DFT results

Task: estimate the harmonic transition-state theory on r²SCAN+rVV10//rev-vdW-DF2 result for Mo–ring bond cleavage in adsorbed Mo(cyclo[C(CH₂CH₂)CHCHCHCH]) on Mo(110), giving Mo* and cyclo[C(CH₂CH₂)CHCHCHCH]* (remark: the same calculation in rev-vdW-DF2 missed its lab check on barriers; the barrier may be far too high, as the path may not begin at the reactant's lowest pose; DFT didn't follow the whole path).
Answer: lg(k_fwd/s⁻¹) at 200 °C 1.4, lg(k_fwd/s⁻¹) at 300 °C 3.5, lg(k_fwd/s⁻¹) at 400 °C 4.9 and log10(k_rev/s⁻¹) at 300 °C, per site at unit coverages 3.1

Task: estimate the harmonic transition-state theory on r²SCAN+rVV10//rev-vdW-DF2 result for the loss of one H atom from adsorbed RuO₃(OH) to the Ru(101̄1) surface, leaving RuO₄* and H* (remark: the same calculation in rev-vdW-DF2 missed its lab check on barriers; a bond is so stretched that an adsorbate may be little more than its pieces; the barrier may be far too high, as the path may not begin at the reactant's lowest pose).
Answer: lg(k_fwd/s⁻¹) at 200 °C 0.1, lg(k_fwd/s⁻¹) at 300 °C 2.4 and lg(k_fwd/s⁻¹) at 400 °C 4.1

Task: estimate the harmonic transition-state theory on rev-vdW-DF2 result for cyclo[CH(O)CH₂CH₂CHCHCH]* + O* → cyclo[CH(O)CH₂CHCHCHCH]* + OH* on Rh(111) (remark: this method missed its lab check on barriers).
Answer: log10 k_fwd (s⁻¹ per site, unit coverages) at 200 °C 0.5, log10 k_fwd (s⁻¹ per site, unit coverages) at 300 °C 2.7, log10 k_fwd (s⁻¹ per site, unit coverages) at 400 °C 4.3 and log10(k_rev/s⁻¹) at 300 °C, per site at unit coverages 3.4

Task: estimate the harmonic transition-state theory on RPBE//rev-vdW-DF2 result for the reaction [CH3][N]1[Si]2[N]([CH3])[C]12[CH3]* → cyclo[C(CH3)(NCH3)N(CH3)Si]* on Ir(111) (remark: only an estimate, as no saddle converged; further bonds break past the saddle).
Answer: lg(k_fwd/s⁻¹) at 200 °C -4.3, lg(k_fwd/s⁻¹) at 300 °C -1.9, lg(k_fwd/s⁻¹) at 400 °C -0.1 and log10 k_b(300 °C) in s⁻¹, backward reaction 13.1